Simulation summary

DFT (PBEsol) run on OH-terminated α-cristobalite SiO2(101) with 4.9 single Si-OH groups per nm², band of the Si-O stretch of OH bonded to Si (mixed with the bend of OH bonded to Si; motion of the slab's own bonds; the lower in wavenumber of 2 such; one mode per cell) at the reacting site before the step O-MoOCl3* + H2S → O-MoOCl2(SH)* + HCl (earlier: MoOCl4 binds at O-H and loses Cl as HCl), in-plane cell area of 1.6 nm² (remark: not checked against measurements; less sure, as it couples to atoms that were held; rough, from few k-points) finished: infrared intensity per cell, sum of the two in-plane polarizations = 720 km/mol